We ran HSE06 on Al(SeH)Se in Pma2, #28 and found that its calculated band gap is 3.84 eV.
When TiTa3S8 in P-3m1 is calculated with r²SCAN, the calculated band gap is 0.00 eV.
We ran HSE06 on K2Ge2O3 in R-3m and found that its calculated band gap is 2.14 eV.
We ran HSE06 on Cs4Ti4Ge3O16 in R3m, #160 and found that its calculated band gap is 4.97 eV.
We ran HSE06+D3 on TiSCl in Pmmn and found that its calculated band gap is 1.29 eV.
We ran HSE06 on Hg2GeS4 in I-42m, #121 and found that its calculated band gap is 2.06 eV.
When RbPd2Se3 in P-3m1, #164 is calculated with HSE06, the calculated band gap is 1.31 eV.
When RbBr2Cl in R3m, #160 is calculated with HSE06, the calculated band gap is 3.19 eV.
We ran GW (G₀W₀@r²SCAN) on InGa3Se6 in P1, #1 and found that its calculated band gap is 2.24 eV.
When SrIrSi3 in I4mm, #107 is calculated with r²SCAN, the calculated band gap is 0.00 eV.
We ran HSE06 on orthorhombic PbBr2 and found that its calculated band gap is 4.06 eV. Measurements on it find a band gap of 4.23 eV (from exciton spectrum).
When Cd3ZnSe4 in P-43m, #215 is calculated with HSE06, the calculated band gap is 1.70 eV.